{"compound": "surface-hydroxylated m-HfO2(001) (7.6 OH_br/nm²)", "system": "surface O atom (bonded to H and Hf, and to Hf of the adsorbate; 0.8 Å above the adsorbate-free surface's top heavy atom) beside the adsorbed product of the step O-H* + (O)2Hf(NEtMe)2* → (O)3Hf(NEtMe)* + HNEtMe (earlier: Hf(NEtMe)4 binds at O-H and loses NEtMe as HNEtMe, then the grafted group loses NEtMe as HNEtMe to another O-H), coverage 0.95 × 10¹⁴ cm⁻²", "method": "r2SCAN on r2SCAN+rVV10 geometries", "remark": "the product may have lower forms", "ground-state q_Bader(O) [e]": -1.33, "Bader charge of O with the core hole (hole charge included) [e]": -0.80}
{"compound": "hydroxyl-covered β-Ga2O3(010) slab with 5.8 terminal and 5.8 bridging OH per nm² of surface", "system": "surface O atom (bonded to Ga, and to Mo of the adsorbate; 1.7 Å below the adsorbate-free surface's top heavy atom) beside intact adsorbed MoF6, coverage 0.73 × 10¹⁴ cm⁻²", "method": "r2SCAN on r2SCAN+rVV10 geometries", "remark": "at best metastable, as a reacted form is lower; a bond of the surface opens", "ground-state q_Bader(O) [e]": -1.02}
{"compound": "hydroxylated α-Al2O3(1-102), with 4.1 terminal OH and 4.1 bridging OH per nm²", "system": "surface O atom (bonded to 2 H and Al; donating an H bond to Cl; 0.2 Å above the adsorbate-free surface's top heavy atom) beside intact adsorbed HfCl4, coverage 0.82 per nm²", "method": "r2SCAN on r2SCAN+rVV10 geometries", "remark": "a bond of the surface opens", "ground-state q_Bader(O) [e]": -1.42, "Bader charge of O with the core hole (hole charge included) [e]": -1.03}